First-principles data

r²SCAN run on L10 CoNi (remark: doubtful: it includes the strain energy of another functional's geometry) finished: energy of mixing from Ni and Co in the Fm-3m structure = -15.67 meV/atom